Calculated properties

hydroxylated α-Al2O3(0001), with 15.3 bridging OH per nm², surface O atom (bonded to 2 H and 2 Al; donating an H bond to Cl, donating an H bond to O; level with the adsorbate-free surface's top heavy atom) beside intact adsorbed Si2Cl6, coverage 0.73 per nm² | r2SCAN+rVV10 (remark: partly dissociated, with a bond stretched by over 18%; a bond of the surface opens) | shortest bond length O-H: 1.00 Å | longest bond length O-H: 1.01 Å | shortest bond length O-Al: 1.91 Å | longest bond length O-Al: 2.15 Å | hydrogen-bond length from H to its acceptor (donated to Cl): 1.98 Å | hydrogen-bond length from H to its acceptor (donated to O): 1.71 Å
OH/H2O-terminated AlN(0001) (3:1, one adsorbate on each top Al atom), surface O atom (bonded to 2 H and Al; donating an H bond to Cl, donating an H bond to O; 0.1 Å below the adsorbate-free surface's top heavy atom) beside reacted HfCl4 (split into Cl3Hf (on O) and Cl (with no bond to the surface)), 1.00 nm⁻² coverage | r2SCAN+rVV10 (remark: the slab has an unscreened polarization field; the surface is metastable, as it has a lower form; other products may be lower) | shortest bond length O-H: 1.02 Å | longest bond length O-H: 1.05 Å | bond length O-Al: 1.79 Å | hydrogen-bond length from H to its acceptor (donated to O): 1.44 Å | hydrogen-bond length from H to its acceptor (donated to Cl): 1.85 Å
amorphous HfO2 surface at a coverage of 6.7 OH per nm², surface O atom (bonded to 2 H and Hf; donating an H bond to F; 0.4 Å above the adsorbate-free surface's top heavy atom) beside intact adsorbed WF6, 0.84 nm⁻² coverage | r2SCAN+rVV10 (remark: one small patch, and a learned potential made the glass; partly dissociated, with a bond stretched by over 18%; a bond of the surface opens) | shortest bond length O-H: 0.96 Å | longest bond length O-H: 0.99 Å | bond length O-Hf: 2.24 Å | hydrogen-bond length from H to its acceptor (donated to F): 1.58 Å